First-principles data

bare C54-TiSi2(001), surface Ti atom (bonded to 8 Si, and to Cl and Hf of the adsorbate; level with the adsorbate-free surface's top heavy atom; one of 2 alike) beside intact adsorbed HfCl4, coverage 0.64 per nm² by r2SCAN+rVV10 (remark: the thin slab distorts; the surface is metastable, as it has a lower form; partly dissociated, with a bond stretched by over 18%) → minimum Ti–Si bond length 2.56 Å, d$_{max}$(Ti–Si) 2.91 Å, interatomic distance of the Ti-Cl bond (substrate to adsorbate) 2.44 Å, interatomic distance of the Ti-Hf bond (substrate to adsorbate) 3.19 Å